First-principles data

Q: What does r²SCAN+SOC give for a neutral Zn monovacancy (V$_\text{Zn}$) (8-fold site) in Mg$_{5}$PtZn$_{4}$ [P4/mmm] (40-atom cell, chemical potentials of the pure elements) (remark: doubtful: it includes the strain energy of another functional's geometry)?
A: The ΔE$_{f}$ is 0.42 eV.

Q: What does r²SCAN+D4 give for the (010) surface of K2Li3Br5 [C2/m] (6.3 Å film)?
A: The surface energy γ is 0.30 J m⁻².